Computed values

PET-OMAD-S (machine-learned potential) run on tetragonal CuRu in P4/mmm finished: ΔEf = 0.40 eV/atom
WC run on CaPdCuP2 in I-4m2 finished: density of states within about 0.2 eV of the Fermi energy = 0.211 states/eV per atom